First-principles data

Compound & Symmetry & Case & Method & Remark & Result \\
\hline
Ta$_{9}$Nb$_{2}$(100) surface & C2/m & thickness t = 7.7 Å & HSE12 & - & electronic DOS in a window of about ±0.2 eV centered on the Fermi energy 0.763 states/eV per atom \\
SrLa$_{4}$Pt$_{4}$ & - & (100) slab, slab thickness of about 10 Å, surface indexed in the ordered cell & DFT (PBEsol) & - & electronic DOS in a window of about ±0.2 eV centered on the Fermi energy 0.633 states/eV per atom \\
SrCu$_{2}$As$_{2}$ & - & (100) slab, ~11 Å thick, indexed on the ordered crystal's axes, outermost Cu replaced by Ag & DFT (PBEsol) & - & electronic DOS in a window of about ±0.2 eV centered on the Fermi energy 0.325 states/eV per atom \\
Ni$_{6}$Zn$_{2}$N & - & (111) slab, slab thickness of about 12 Å, surface indexed in the ordered cell & N12 & - & electronic DOS in a window of about ±0.2 eV centered on the Fermi energy 0.505 states/eV per atom \\
B19 TiPt(110) surface & - & thickness t = 7.1 Å & HSE06 hybrid DFT & - & electronic DOS in a window of about ±0.2 eV centered on the Fermi energy 0.498 states/eV per atom \\
Pt$_{2}$GaSi & P2$_{1}$/m & - & MS1 & - & electronic DOS in a window of about ±0.2 eV centered on the Fermi energy 0.221 states/eV per atom \\
Mg$_{3}$La$_{2}$Pd$_{2}$(100) surface & C2/m & thickness t = 9.6 Å & mBEEF & - & electronic DOS in a window of about ±0.2 eV centered on the Fermi energy 0.720 states/eV per atom \\
Y$_{2}$FeGa$_{6}$ & - & (111) slab, ~15 Å thick, indexed on the ordered crystal's axes, outermost Ga replaced by Zn & HSE06 hybrid DFT & - & electronic DOS in a window of about ±0.2 eV centered on the Fermi energy 0.344 states/eV per atom; electron spin polarization in an energy window around E$_{F}$ -4.60 %; maximum local spin moment 2.917 μB \\
RuCuZn$_{2}$(110) surface & Fm$\bar{3}$m & thickness t = 6.2 Å & DFT (PBEsol) & doubtful: the average over energy may be far from the value at the Fermi level itself, and can even change the other way & electronic DOS in a window of about ±0.2 eV centered on the Fermi energy 0.731 states/eV per atom \\
TaWS3Se & Pm & - & HSE12+SOC & - & electronic DOS in a window of about ±0.2 eV centered on the Fermi energy 0.235 states/eV per atom \\
BaY2Ag3 & P4/mmm & - & DFT (PBEsol) & - & electronic DOS in a window of about ±0.2 eV centered on the Fermi energy 0.711 states/eV per atom \\
MoVSe$_{4}$ & Pm & two-dimensional (2D) nanosheet, 2L & DFT-LDA & - & electronic DOS in a window of about ±0.2 eV centered on the Fermi energy 0.666 states/eV per atom \\